Calculated properties

* gaseous BaI, name: barium monoiodide: PBE0-D3(BJ)//ωB97X-D3(BJ) (remark: not checked against measurements; probably a little low, as the bonds to iodine come out too short) VDE of the anion 0.97 eV
* gaseous RuFCl3, name: trichlorofluororuthenium: CCSD(T)//ωB97X-D3(BJ) (remark: not checked against measurements) VDE of the anion 4.75 eV
* gaseous RhClBr2, name: dibromochlororhodium: ωB97M-V//ωB97X-D3(BJ) (remark: not checked against measurements; a ground state's spin is unsure; not a one-electron transition, so may not be a spectrum's first strong band) VDE of the anion 4.85 eV
* gaseous Fe(C2H4)(CO)4, name: tetracarbonyl(ethylene)iron: r2SCAN-D4//ωB97X-D3(BJ) (remark: not checked against measurements) anion vertical detachment energy (anion consists of loosely bound fragments) 3.20 eV
* gaseous BCl(AsH3), name: (arsine)chloroboron: CCSD(T)//ωB97X-D3(BJ) (remark: not checked against measurements) vertical detachment energy of the rearranged anion 0.90 eV
* gaseous FeCp, name: (cyclopentadienyl)iron: ωB97M-V//ωB97X-D3(BJ) (remark: not checked against measurements) VDE of the anion 0.90 eV
* gaseous CoMe(CO)3, name: tricarbonyl(methyl)cobalt: ωB97M-V//ωB97X-D3(BJ) (remark: not checked against measurements) VDE of the anion 2.12 eV
* gaseous ZrI3, name: zirconium triiodide: PBE0-D3(BJ)//ωB97X-D3(BJ) (remark: not checked against measurements; a ground state's spin is unsure; probably a little low, as the bonds to iodine come out too short) VDE of the anion 1.92 eV